First-principles data

Y4N2Te2S (C2/m) by r²SCAN shifted to the HSE06 gap → theoretical onset above band gap 0.09 eV, onset of direct absorption at 10 per μm 3.02 eV, direct absorption at 589 nm 4.6 per μm, efficiency of an ideal solar cell 0.5 μm thick by direct absorption 28.6 %
monoclinic Ba3Ge4P6 (P2_1/m, #11) by r²SCAN+rVV10 shifted to the HSE06 gap → theoretical onset above band gap 0.75 eV, onset of direct absorption at 10 per μm 2.54 eV, direct absorption at 589 nm 4.4 per μm, efficiency of an ideal solar cell 0.5 μm thick by direct absorption 14.6 %
monoclinic Pb4SBr6 (Cm, #8) by r²SCAN shifted to the HSE06 gap + spin-orbit coupling → theoretical onset above band gap 0.13 eV, onset of direct absorption at 10 per μm 3.10 eV, direct absorption at 589 nm 0.00 per μm, efficiency of an ideal solar cell 0.5 μm thick by direct absorption 9.5 %
trigonal CdAlNpO6 (P-31c, #163) by r²SCAN shifted to the HSE06 gap → theoretical onset above band gap 0.10 eV, onset of direct absorption at 10 per μm 3.76 eV, direct absorption at 589 nm 0.00 per μm, efficiency of an ideal solar cell 0.5 μm thick by direct absorption 7.8 %
K2Sb4S7 (C2/c) by r²SCAN+rVV10 shifted to the HSE06 gap → theoretical onset above band gap 0.32 eV, onset of direct absorption at 10 per μm 2.94 eV, direct absorption at 589 nm 0.00 per μm, efficiency of an ideal solar cell 0.5 μm thick by direct absorption 12.1 %
orthorhombic RbLiHfSe3 (Cmcm, #63) by r²SCAN+rVV10 shifted to the HSE06 gap → theoretical onset above band gap 0.09 eV, onset of direct absorption at 10 per μm 2.64 eV, direct absorption at 589 nm 4.8 per μm, efficiency of an ideal solar cell 0.5 μm thick by direct absorption 22.1 %
monoclinic BaYCuS3 (P2_1/m, #11) by r²SCAN shifted to the HSE06 gap → theoretical onset above band gap 0.82 eV, onset of direct absorption at 10 per μm 3.52 eV, direct absorption at 589 nm 0.30 per μm, efficiency of an ideal solar cell 0.5 μm thick by direct absorption 10.0 %
Cu3MnV4O14 (P1) by r²SCAN+U shifted to the HSE06 gap → theoretical onset above band gap 0.00 eV, onset of direct absorption at 10 per μm 2.12 eV, direct absorption at 589 nm 0.00 per μm, efficiency of an ideal solar cell 0.5 μm thick by direct absorption 15.0 %